DFT results

Formula  System  Theory  Remark  Shortest bond length C-N [Å]  Longest bond length C-N [Å]  Bond length C-C [Å]  Height above the adsorbate-free surface's top heavy atom [Å]
α-cristobalite SiO2(101) with 4.9 single silanols per nm²  C atom (in C8H17CoN2; bonded to 2 N and C) of the adsorbed product of the step O-H* + Co(iPr-amd)2 → O-Co(iPr-amd)* + HiPr-amd (iPr-amd = N,N'-diisopropylacetamidinato), coverage 0.61 per nm²  r²SCAN+rVV10  the product may have lower forms  1.31  1.35  1.50  2.9